Calculated properties

* RbKBi2O4 (space group #5), (100) slab, 13.1 Å film: HISS+SOC (remark: doubtful: it includes the strain energy of another functional's geometry) surface energy per unit area 0.39 J m-2
* Cu3AsTe4 (space group #31), (110) slab, 10.9 Å film: PET-OMat-S (machine-learned potential) surface energy per unit area 0.26 J m-2
* RhCu2Al3 (space group #123), (110) slab, 10.7 Å film: MACE-MPA-0 (machine-learned potential) surface energy per unit area 1.12 J m-2
* V4MoPt5 (space group #123), (110) slab, 7.6 Å film: vdW-DF3-opt2 (remark: doubtful: it includes the strain energy of another functional's geometry) surface energy per unit area 2.94 J m-2
* Au2Sn (space group I4/mmm), (101) surface, 6.8 Å film: LDA (remark: doubtful: it includes the strain energy of another functional's geometry) surface energy per unit area 0.62 J m-2
* MgTaIrZn (space group F-43m), (110) surface, 13.3 Å film: GGA-PBEsol surface energy per unit area 1.91 J m-2
* MnCoGe (space group Pnma), (001) surface, 10.5 Å film: GGA-PBEsol surface energy per unit area 2.38 J m-2
* Mg3S2Se (space group #71), (010) slab, 5.3 Å film: HSE surface energy per unit area 0.34 J m-2
* Ti6Ga2C (space group Fm-3m), (111) surface, 14.0 Å film: GGA-PBEsol surface energy per unit area 2.05 J m-2
* SrLaZn2Si2 (space group #164), (11-20) slab, 8.4 Å film: HSE (remark: doubtful: it includes the strain energy of another functional's geometry) surface energy per unit area 1.19 J m-2
* FeCo3Pd3 (space group Imm2), (010) surface, 7.1 Å film: GGA-PBEsol surface energy per unit area 2.34 J m-2
* ScPtIn2 (space group #63), (001) slab, 3.8 Å film: GGA-PBEsol surface energy per unit area 1.37 J m-2
* Tl2HgSnTe4 (space group I-42m), (100) surface, 12.6 Å film: HISS+SOC (remark: doubtful: it includes the strain energy of another functional's geometry) surface energy per unit area 0.14 J m-2
* PtPdIn (space group #12), (010) slab, 4.1 Å film: GGA-PBEsol surface energy per unit area 1.55 J m-2
* RuIr5 (space group #123), (110) slab, 7.6 Å film: r²SCAN surface energy per unit area 3.24 J m-2
* hexagonal YH3O3 (space group #176), (0001) slab, 8.7 Å film: vdW-DF-cx (remark: doubtful: it includes the strain energy of another functional's geometry) surface energy per unit area 0.95 J m-2
* Sc4RuPd3 (space group P4/mmm), (110) surface, 9.1 Å film: HSE (remark: doubtful: it includes the strain energy of another functional's geometry) surface energy per unit area 1.52 J m-2
* WNi2 (space group #191), (10-10) slab, 3.5 Å film: MACE-MPA-0 (machine-learned potential) surface energy per unit area 2.52 J m-2
* La2PdIn2 (space group C2/m), (010) surface, 4.0 Å film: GGA-PBEsol surface energy per unit area 1.00 J m-2
* TiCoNi4Al4 (space group #8), (010) slab, 8.1 Å film: r2SCAN+rVV10 surface energy per unit area 2.10 J m-2
* SrPdIn4 (space group #11), (100) slab, 13.2 Å film: PET-OMAD-S (machine-learned potential) surface energy per unit area 0.76 J m-2
* Pd8AgZn2 (space group C2/m), (100) surface, 13.1 Å film: r2SCAN+SOC (remark: doubtful: it includes the strain energy of another functional's geometry) surface energy per unit area 1.69 J m-2
* Mn (space group #194), (0001) slab, 5.9 Å film: vdW-DF3-opt1 surface energy per unit area 3.17 J m-2
* YTaN2O (space group #26), (010) slab, 6.1 Å film: HSE surface energy per unit area 0.71 J m-2